Simulation summary

Calculations on a (11$\bar{2}$0) slab of trigonal Ir$_{3}$Si$_{2}$ (P$\bar{3}$m1, trigonal) (4.0 Å thick layer) with HSE06 yield a theoretical VBM–CBM gap of 0.0 eV. With r²SCAN, we obtain for a (11$\bar{2}$0) slab of trigonal I$_{6}$KMnSb (P312, trigonal) (11.3 Å thick layer) a theoretical VBM–CBM gap of 2.1 eV.